Formula & Space group & Theory & Remark & Result \\
\hline
Nb$_2$Y$_5$LaO$_{14}$ & C2/m & MACE-MPA-0 (machine-learned potential) & - & VRH shear modulus G 69.59 GPa; VRH-averaged elastic modulus E 177.7 GPa; ω$_{max}$(Γ) of the simulation cell 841.8 cm-1; Hill-averaged Poisson ratio 0.277; aggregate compressional wave velocity V$_P$ 6.440 km/s; transverse elastic wave velocity in the polycrystal 3.576 km/s \\
Pt$_4$CrV & C2/m & MACE-MPA-0 (machine-learned potential) & not the ground state & VRH shear modulus G 99.07 GPa; VRH-averaged elastic modulus E 258.8 GPa \\
Mo$_2$HfWS$_5$Se$_3$ & Pm & GFN1-xTB (tight binding) & doubtful: it relaxed to a cell whose proportions differ from the given one's by over 8% & VRH shear modulus G 19.44 GPa; VRH-averaged elastic modulus E 51.42 GPa; ω$_{max}$(Γ) of the simulation cell 366.8 cm-1; Hill-averaged Poisson ratio 0.323 \\
Bi$_4$Te$_3$SSe$_2$ & Pm & MACE-MPA-0+D3(BJ) (machine-learned potential) & - & VRH shear modulus G 14.78 GPa; VRH-averaged elastic modulus E 38.19 GPa; ω$_{max}$(Γ) of the simulation cell 210.6 cm-1; E$_{mix}$ (ref. Bi$_2$Te$_2$Se and Bi$_2$S$_2$Se, both P2/m) 20.63 meV/atom \\
ordered InP$_{0.2}$As$_{0.8}$ & Cm & GFN1-xTB (tight binding) & - & VRH shear modulus G 15.79 GPa; VRH-averaged elastic modulus E 43.24 GPa; Hill-averaged Poisson ratio 0.370; theoretical Vickers hardness (H$_v$, empirical model) 2.384 GPa \\
Ni$_4$SiGeO$_8$ & F$\bar{4}$3m & PET-OMat-S (machine-learned potential) & - & VRH shear modulus G 89.43 GPa; VRH-averaged elastic modulus E 230.6 GPa; ω$_{max}$(Γ) of the simulation cell 772.5 cm-1; E$_{mix}$ (ref. Ni$_2$GeO$_4$ and Ni$_2$SiO$_4$, both Fd$\bar{3}$m) 3.061 meV/atom; Hill-averaged Poisson ratio 0.289; aggregate compressional wave velocity V$_P$ 7.375 km/s \\
InGaSeTe & R3m & PBE+D3(BJ) & doubtful & VRH shear modulus G 16.37 GPa; VRH-averaged elastic modulus E 40.67 GPa; elastic stiffness constant C$_{11}$ 63.64 GPa; elastic stiffness constant C$_{12}$ 18.23 GPa; elastic stiffness constant C$_{13}$ 12.31 GPa; elastic stiffness constant C$_{33}$ 35.20 GPa \\
GaTa$_3$Zn & Cmmm & PET-OMat-S (machine-learned potential) & - & VRH shear modulus G 96.26 GPa; VRH-averaged elastic modulus E 244.2 GPa; ω$_{max}$(Γ) of the simulation cell 297.2 cm-1; Hill-averaged Poisson ratio 0.269; aggregate compressional wave velocity V$_P$ 4.750 km/s; transverse elastic wave velocity in the polycrystal 2.672 km/s \\